Calculated properties

formula & symmetry & theory & result \\
\hline
tetragonal CeCsNb2O7 & P4/mmm & r2SCAN+U & total magnetic moment per atom 0.00 Bohr magnetons per atom \\
monoclinic AsP3 & Pm & r2SCAN+rVV10 & stiffness coefficient c11 53.8 GPa; stiffness coefficient c12 41.4 GPa; stiffness coefficient c13 1.8 GPa; stiffness coefficient c22 187 GPa; stiffness coefficient c23 2.6 GPa; stiffness coefficient c33 45.1 GPa \\
orthorhombic BPdPt & Fdd2 & r2SCAN meta-GGA & volume per atom 12.7 Å3/atom \\
orthorhombic Ag6CaLa5 & Cmmm & r2SCAN meta-GGA & orbital-resolved DOS at E_F for Ca 3d (eV⁻¹ per Ca atom) 0.43; orbital-resolved DOS at E_F for La 5d (eV⁻¹ per La atom) 1.13; orbital-resolved DOS at E_F for La 4f (eV⁻¹ per La atom) 0.13; orbital-resolved DOS at E_F for Ag 4d (eV⁻¹ per Ag atom) 0.066 \\